Calculated properties

hydrogenated amorphous silicon (a-Si:H) containing 10% hydrogen (H₁₂Si₁₀₈ supercell), one HF molecule, at rest in the deepest energy well of a single cell, centered 2.31 Å from the closest atom of the undisturbed matrix, with a closest H–H contact of 1.51 Å by r2SCAN+rVV10 (remark: a learned potential made the glass; for the intact gas, which may also react with the glass) -> Bader charge of the molecule -0.08 e, bond length in the molecule 0.951 Å, largest displacement of an atom of the glass 0.11 Å, strain energy of the glass 0.02 eV
amorphous porous organosilicate (SiCOH) with a 2:3 molar ratio of methyl groups to silicon (Si₂₇C₁₈O₄₅H₅₄ structural model), one CO2 molecule, site of lowest insertion energy in one supercell, nearest atom of the unperturbed glass 2.83 Å from its center, tightest contact O–H 2.72 Å, thermal motion neglected by r2SCAN+rVV10 (remark: the glass is a bond-switching model) -> Bader charge of the molecule -0.03 e, longest bond length in the molecule 1.170 Å, largest displacement of an atom of the glass 0.27 Å, strain energy of the glass 0.01 eV
glassy ZrO₂, one N2 molecule, TS geometry at one supercell's bottleneck, ringed by 5 Zr and 5 O atoms and centred 1.2 Å from the nearest atom of the empty host, with a closest N–O contact of 2.21 Å by r2SCAN+rVV10 (remark: a learned potential made the glass; bonds of the glass change; for the intact gas, which may also react with the glass) -> Bader charge of the molecule -0.26 e, bond length in the molecule 1.130 Å, largest displacement of an atom of the glass 1.91 Å, strain energy of the glass 2.49 eV
amorphous sp²-bonded BN, one N2 molecule, at one cell's lowest site, centred 3.23 Å from the nearest atom of the undisturbed glass, closest contact N to B 3.07 Å, at rest by r2SCAN+rVV10 (remark: the glass is a bond-switching model; for the intact gas, which may also react with the glass) -> Bader charge of the molecule -0.04 e, bond length in the molecule 1.113 Å, largest displacement of an atom of the glass 0.02 Å, strain energy of the glass 0.00 eV